Within r2SCAN+D3(BJ), a neutral S-on-Cu antisite (SCu) in Ba2ThCu2S5 (C2/m, no. 12) (30-atom host supercell, chemical potentials taken from the elemental phases) is found to have a defect formation energy of 1.51 eV.
Within mBJ, 2H-SiC is found to have a median of the energy distribution of optical transitions of 8.387 eV.
Within PBEsol, the (11-20) surface of KNaCu2Te2 (P-3m1, no. 164) (film thickness 4.4 Å) is found to have a theoretical Eg (direct) of 2.014 eV.
Y-site Ti (TiY) in YNi3Zn2 (Cmmm, no. 65) (site fraction 1/6) was studied in r²SCAN, where its lattice constant a equals 4.990 Å, its b equals 8.409 Å, its cell length c equals 4.027 Å, its average of the 18 shortest interatomic distances from the doping site equals 3.011 Å and its relative variation of the volume per atom equals -1.744 %.
Within HSE06, Ba2PdPH (P21/m, no. 11) is found to have a theoretical Eg (direct) of 1.177 eV.
Ag4Zn5Al (P4/mmm, no. 123) was studied in HSE06, where its theoretical energy band gap equals 0.00 eV.
As-site Sn (SnAs) (site 3 of 4) in Ga4Al3As4Sb3 (P1, no. 1) (site fraction 1/8) was studied in BEEF-vdW (remark: doubtful: it includes the strain energy of another functional's geometry), where its substitutional energy equals 1.36 eV.
Within r²SCAN, YSc3CNS2 (C2/m, no. 12) is found to have an electronic density of states near the Fermi level (within about 0.4 eV) of 0.255 states/eV per atom and a mixing energy relative to Y4CNS2 and Sc4CNS2 in the P2/m structure of 41.25 meV/atom.
Within r2SCAN+SOC, the (110) surface of La3RhSe2 (I4/mmm, no. 139) (film thickness 12.1 Å) is found to have a work function Φ of 2.65 eV.
NbW2Mo (Fm-3m, no. 225) was studied in HSE06, where its Voigt-Reuss-Hill Poisson ratio ν_VRH equals 0.310.
Within HSE12s, the (100) surface of MgInAl (P4/nmm, no. 129) (film thickness 10.8 Å) is found to have an electronic density of states near the Fermi level (within about 0.2 eV) of 0.465 states/eV per atom.
Within r²SCAN, a neutral Cu interstitial in YNiCuSi2 (I-4m2) (25-atom cell) is found to have an electronic density of states near the Fermi level (within about 0.4 eV) of 0.356 states/eV per atom.
Pb substituting for Cu in delafossite CuAlO2 (R-3m) (6.25% Pb) was studied in HSE06, where its theoretical widest DOS gap near the Fermi level EF equals 1.768 eV, its theoretical E_LUMO − E_HOMO equals 0.000 eV, its total magnetic moment per cell equals 1 Bohr magnetons and its largest on-site spin moment equals 0.079 Bohr magnetons.
Within r²SCAN, a neutral H interstitial (H_i) in Ba2TlNbO6 (R-3, no. 148) (30-atom supercell) is found to have a largest atomic shift in the host crystal of 0.571 Å.
Within HSEsol, Sb substituting for Sn (6-fold site) in a sheet of Sn2O3 (1 in 12) (remark: doubtful) is found to have an ionization potential of 4.73 eV.
Within PBEsol, a neutral Si-on-Se antisite (SiSe) (site 1 of 2) in La6SiP2Se3 (C2/m, no. 12) (36-atom supercell) is found to have an electronic density of states near the Fermi level (within about 0.4 eV) of 0.347 states/eV per atom.